PBEsol on r2SCAN geometries run on amorphous HfO2 between TaN(001) electrodes with 4.8 more O per nm², N on O's site (2.1 Å into the amorphous HfO2 from the electrode's outer plane; nearest its centre are N at 0.0 Å, Ta at 1.8 Å and Hf at 2.1 Å) in a stack (remark: atoms' shifts narrowly missed their lab check; one small model of the interface; the stack has a lower, rebuilt form; includes a wider rearrangement of the stack) finished: defect-induced initial-state O 1s core-level shift for one atom 3.0 Å from the defect center = -0.12 eV, initial-state N 1s core-electron binding energy shift (ΔCEBE) induced by the defect on one atom lying 3.1 Å from its centre, the lower in value of 2 classes at that radius = -0.27 eV, defect-induced initial-state N 1s binding-energy shift for one atom 3.1 Å from the defect center (higher-valued of 2 site types at that distance) = -0.08 eV, initial-state O 1s core-electron binding energy shift (ΔCEBE) induced by the defect on one atom lying 3.1 Å from its centre, the lower in value of 2 classes at that radius = 0.10 eV, defect-induced initial-state O 1s binding-energy shift for one atom 3.1 Å from the defect center (higher-valued of 2 site types at that distance) = 0.23 eV, defect-induced initial-state N 1s core-level shift for one atom 3.2 Å from the defect center = 0.35 eV
DFT (r2SCAN) run on BN [F-43m], Si on B's site next to a vacancy of B, in its lowest form at each charge (remark: not checked against measurements) finished: lowest eigenvalue of the elastic dipole tensor in charge state -2, with the Fermi level at the VBM (positive for lattice expansion) = 16.8 eV, intermediate principal value of the force dipole tensor (elastic dipole, positive for dilation of the crystal) in the -2 charge state, E_F at the valence band top = 23.6 eV, maximum eigenvalue of the elastic dipole tensor P_ij for q = -2 and E_F = E_VBM (positive = expansive) = 26.7 eV
HISS run on tungstenite (tungsten disulfide) [P6_3/mmc, hexagonal], Ti_W defect, M_tot = 1 μ_B at q = -1, M_tot = 0 μ_B at q = -2 (remark: an unsure charge correction) finished: generalised configuration coordinate offset ΔQ between the -1 and -2 charge states = 0.70 amu^½ Å, largest atom displacement on changing charge state, -1/-2 = 0.02 Å
hybrid DFT (HSE06) run on diamond-cubic Ge [Fd-3m], N on Ge's site next to interstitial F, at the measured lattice, charge 0, C1 but nearly Cs symmetry, local vibrational mode: the highest of 4, mainly a stretch of Ge-F (remark: the structure may be metastable in r2SCAN) finished: harmonic wavenumber for a supercell of 64 lattice sites with single-k-point sampling = 634 cm-1
HSE06-D3(BJ)//r2SCAN+rVV10 with a ωB97M-V cluster correction run on β-Si3N4(0001) with 6.0 Cl and 6.0 NH per nm², etch step (*N)2(*NH)SiCl + HCl(g) + H2O(g) → (*N)2SiCl2···*NH2 + H2O(g) (HCl adding across the Si-N back bond (to *NH), with H2O as the proton's relay), 1.50 nm² cell (remark: not checked against measurements; the by-product is still bonded) finished: energy of the adsorbed products relative to the separated reactants = 1.48 eV, desorption energy of the gas-phase product = 0.31 eV
DFT (r2SCAN) run on titanium nitride [Fm-3m, cubic], periodically ordered alloy containing 1 O_N per 8 N lattice sites, neutral Ti8N7O cell of symmetry Fm-3m, in tension along [100], other stresses relaxed (remark: not checked against measurements; earlier instabilities weren't tested; the pure host has one before its peak) finished: tensile σ_ideal (first true-stress peak) = 29.7 GPa, ε_eng at peak tensile stress = 12.5 %, ideal tensile strength change (σ_alloy − σ_host)/σ_host = -6.6 %
r2SCAN+rVV10 run on glassy As2Se3, one CO molecule, at the top of the barrier in one periodic cell's bottleneck, closest contact 2.84 Å between C of the gas and As of the glass, opening centred 2.27 Å from the nearest atom of the undisturbed structure (remark: a learned potential made the glass; one of the path's saddles is unconfirmed, so the barrier may be too low; a lower path may be missing) finished: harmonic vibrational frequency of the guest's highest mode with the glass atoms frozen = 2060 cm-1, harmonic wavenumber ν̃ of the 2nd highest guest mode in a rigid glass matrix = 240 cm-1, rigid-host harmonic frequency ω of guest mode 3 (in descending order of frequency) = 160 cm-1, guest harm. vib. freq. (4th highest, glass fixed) = 160 cm-1, guest harm. vib. freq. (5th highest, glass fixed) = 150 cm-1
r2SCAN-D4//ωB97X-D3(BJ) run on intermediate of the gas-phase addition MoO2(acac)2 + BCl3 → MoO(BCl2O)(acac)2Cl, singlet, with both the old and the new bonds; acac: acetylacetonate (remark: not checked against measurements) finished: ΔH_298 with respect to the isolated reactants = -32.2 kJ mol⁻¹
r2SCAN+rVV10 run on one CH4 molecule on free-standing graphene with a six-atom hole (one ring), in its physisorption well (remark: the molecule can also react with the sheet) finished: total spin magnetic moment = 0.00 μ_B, μ_anti,max (PAW sphere) = 0.58 μ_B, largest magnitude among the atomic moments, PAW sphere = 0.58 μ_B
r2SCAN+rVV10//rev-vdW-DF2 run on the reaction CH2CH2C(O)CHCCCH* → CH2CH2CO* + CHCCCH* on Ir(100) (remark: the same calculation in rev-vdW-DF2 missed its lab check; close to its periodic image, so may depend on the cell's size; the barrier may be too low, as DFT didn't follow the whole path) finished: activation barrier relative to the adsorbed reactant = 0.69 eV
r2SCAN with semicore states run on amorphous indium-zinc oxide (5:1 In:Zn), O atom (bonded to 4 In and 1 Zn at 2.11 to 2.47 Å), non-defective cell, melt-quench realization 3 (remark: such values missed their lab check; a learned potential made the glass) finished: electric quadrupole coupling constant C_Q of the O-17 nucleus = -2.60 MHz
DLPNO-CCSD(T)/CBS//B3LYP-D4 plus ωB97M-V/SMD solvation run on F⁻-induced cleavage of the Si-C bond of SiF3-CH2F in water (cluster model of an as-deposited or plasma-treated low-k film), 3 additional explicit water molecules, 1 M etchant, associative mechanism (remark: this method missed its lab check; no saddle was found, so a constrained structure stands in for it) finished: Gibbs free energy of the first transition state (Si-F bond formation) relative to the separated reactants at 25 °C = 32.4 kJ mol⁻¹